formula, space group, system, functional, remark, result
YAG (yttrium aluminium garnet), -, "substitutional silicon on the aluminum site (Si_Al), Wyckoff position 24d, coordinated by 4 O at an average distance of 1.77 Å", HSE06 hybrid DFT, the host's gap may be too narrow; this method missed its lab check, (+/0) level relative to the valence band maximum 6.01 eV; (+/0) level's depth below the conduction band minimum 0.28 eV
2H-molybdenum(IV) selenide, -, substitutional chlorine on the selenium site (Cl_Se), G0W0@r2SCAN + r2SCAN+rVV10 relaxation energies, not converged with the cell's size; not checked against measurements, (+/0) level relative to the valence band maximum 1.00 eV
h-BN, P63/mmc, Mn on B's site, DD-RSH-CAM, less sure for a partly filled d or f shell; a charge may not be stable; this method missed its lab check, (-/2-) level relative to the valence band maximum 6.55 eV; (-/2-) level's depth below the conduction band minimum 0.18 eV
monoclinic hafnium(IV) oxide, "P2_1/c, #14", substitutional copper on the hafnium site (Cu_Hf), HSE06 hybrid DFT, less sure for a partly filled d or f shell; a charge may not be stable; the host's gap may be too narrow; this method missed its lab check, (2+/+) level relative to the valence band maximum 0.60 eV; (2+/+) level's depth below the conduction band minimum 5.09 eV
substitutional Be on the Sn site in freestanding 1T-SnS2 monolayer, -, -, r2SCAN+rVV10 + SOC, the same atoms are lower as another defect; such values missed their lab check, (2+/+) level relative to the valence band maximum 0.34 eV; (2+/+) level's depth below the conduction band minimum 1.62 eV; absolute (+2/+1) transition level (vacuum level = 0) -6.77 eV; (+/0) level relative to the valence band maximum 0.52 eV; (+/0) level's depth below the conduction band minimum 1.44 eV; absolute (+1/0) transition level (vacuum level = 0) -6.59 eV
alpha-quartz SiO2, P3221, "N on O's site next to interstitial F, in its lowest form at each charge", DD-r2SCAN, not checked against measurements, (+/0) level relative to the valence band maximum 3.41 eV; rate of change with pressure of ET − EV for the (+1/0) level 23 meV/GPa; pressure derivative of the (+1/0) level depth below the conduction-band minimum 106 meV/GPa
germanium (Ge), -, arsenic interstitial defect (As_i), DD-RSH-CAM, "an unsure finite-size correction; a lower state may be missing; spin-orbit coupling matters here, and is left out; this method missed its lab check", (+/-) level relative to the valence band maximum 0.36 eV; (+/-) level's depth below the conduction band minimum 0.36 eV
B-Ta2O5, C2/c, Mo on Ta's site, HSE06 hybrid DFT, less sure for a partly filled d or f shell; the host's gap is unsure, (+/0) level relative to the valence band maximum 2.87 eV; (+/0) level's depth below the conduction band minimum 1.89 eV
monoclinic zirconium(IV) oxide, "P2_1/c, #14", "substitutional osmium on the zirconium site (Os_Zr), charge-state-specific ground-state geometry", HSE06 hybrid DFT, not checked against measurements, (0/-) level relative to the valence band maximum 3.56 eV; rate of change with pressure of ET − EV for the (0/-1) level 7 meV/GPa; pressure derivative of the (0/-1) level depth below the conduction-band minimum -10 meV/GPa
aluminium nitride (AlN), -, "substitutional boron on the aluminum site neighboring substitutional lithium on the aluminum site (B_Al–Li_Al), charge-state-specific ground-state geometry", HSE06 hybrid DFT, not checked against measurements, (-/2-) level relative to the valence band maximum 2.05 eV; rate of change with pressure of ET − EV for the (-1/-2) level -1 meV/GPa; pressure derivative of the (-1/-2) level depth below the conduction-band minimum 45 meV/GPa
a vacancy of Bi in free-standing monolayer BiOCl, -, -, dielectric-dependent range-separated hybrid r2SCAN, such values missed their lab check, (-/2-) level relative to the valence band maximum 2.17 eV; (-/2-) level's depth below the conduction band minimum 2.76 eV; absolute (-1/-2) transition level (vacuum level = 0) -6.64 eV
4H-carborundum, "P6_3mc, #186", "substitutional phosphorus on the silicon site neighboring a hydrogen interstitial defect (P_Si–H_i), k-type Si site, M = 0 μB (q = +2), M = 1 μB (q = +1), metastable structure at q = +1", r2SCAN meta-GGA, one charge is never the lowest (negative U); it has rearranged away from the named sites; the pair isn't bound at some charges; this method missed its lab check, (2+/+) level relative to the valence band maximum 1.74 eV; (2+/+) level's depth below the conduction band minimum 0.87 eV